kyanite (Al2SiO5), +2% biaxial strain in the (001) plane; DFT (r2SCAN) (remark: doubtful: a label or description may not fit the structure that was computed); hole mass (harmonic mean over directions) 2.752 m_e; energy relative to the unstrained cell 8.203 meV/atom; mean in-plane stress, positive in tension 7.286 GPa
YBrClI [P-1], +1% uniaxial strain along [010], other dimensions held; r²SCAN+D3(BJ); hole mass (harmonic mean over directions) 3.761 m_e; energy relative to the unstrained cell 0.677 meV/atom; uniaxial stress, positive in tension 0.709 GPa
Ag2ScGaS4 [I-42m]; WC (remark: doubtful); hole mass (harmonic mean over directions) 1.042 m_e
ordered Ga0.5Al0.5As [#26]; DFT-PBEsol; hole mass (harmonic mean over directions) 0.187 m_e
C10H18Br2N4O2Sn [#2]; GAM; hole mass (harmonic mean over directions) 4.051 m_e
PbTeWO6 [#143]; MS2; hole mass (harmonic mean over directions) 1.571 m_e
ZnBeSeTe [#119]; DFT (r2SCAN); hole mass (harmonic mean over directions) 0.302 m_e; energy relative to the Pmm2 order 6.511 meV/atom
Zn3Cd2SSe4 [#160]; DFT-PBEsol; hole mass (harmonic mean over directions) 0.268 m_e
Li2CN2 [I4/mmm]; DFT-PBEsol; hole mass (harmonic mean over directions) 1.107 m_e
CsLuCdSe3 [Cmcm]; DFT (r2SCAN); hole mass (harmonic mean over directions) 0.521 m_e
RbNa2MnO4 [I-4]; DFT-PBEsol (remark: doubtful); hole mass (harmonic mean over directions) 4.306 m_e
Al7P5Sb2 [#160]; r²SCAN+D3(BJ); hole mass (harmonic mean over directions) 0.283 m_e
Ir2SbAsS2 [#4], +4.5% shear strain between [100] and [010]; DFT (r2SCAN) (remark: doubtful); hole mass (harmonic mean over directions) 0.507 m_e
nitrogen [#15]; rev-vdW-DF2 (remark: doubtful); hole mass (harmonic mean over directions) 4.864 m_e
BaKTeF [#129]; DFT (r2SCAN) (remark: doubtful); hole mass (harmonic mean over directions) 1.116 m_e
Cs6TeSO8F2 [#216], -1.5% biaxial strain in the (111) plane; DFT-PBEsol (remark: doubtful); hole mass (harmonic mean over directions) 3.324 m_e